Calculated properties

crystal	space group	theory	remark	heat of formation [eV per atom]
Rb2CdPbTe4	I-42m	r²SCAN	-	-0.74
Cd3SSe2	P3m1	PET-OMAD-S+D3(BJ) (machine-learned potential)	-	-0.54
C3H5AuClN	P21/m	HSE06+D3(BJ)	-	-0.10
Nb2CSe2	P-3m1	r²SCAN	doubtful: it includes the strain energy of another functional's geometry	-0.93
Cd2Sn2STe3	P4/mmm	GGA-PBEsol	-	-0.29
RbMgCrCl6	P312	HSE	-	-1.78
LuCu3P2	P-3m1	r²SCAN	-	-0.60
ordered In0.4Ga0.4Al0.2Sb	C2	GGA-PBEsol	doubtful: it relaxed to a cell whose proportions differ from the given one's by over 8%	-0.09
Sn2GeSi	I-42d	BEEF-vdW	-	0.10
EuPt	Cmcm	PET-OMat-S (machine-learned potential)	-	-0.97
WGe4C5	R3m	PET-OMAD-S (machine-learned potential)	-	0.48
BaAg2C2O6	P-3	r²SCAN+rVV10	-	-1.51